crystal & system & functional & remark & Bader charge of the reacting O atom at the transition state [e] & Bader charge of the reacting Si atom at the transition state [e] & Bader charge of the reacting C atom at the transition state [e] & Bader charge of the reacting F atom at the transition state [e] \\
\hline
α-quartz SiO2(0001) with 9.7 × 10¹⁴ F atoms/cm² & etch step (*O)2SiF2 + CH3F(g) → (*O)SiF3 + *OCH3 (CH3F breaking the Si-O back bond), 1.44 nm² surface cell & r2SCAN+rVV10 & charges from the smooth valence density & -1.50 & 3.29 & 0.00 & -0.77 \\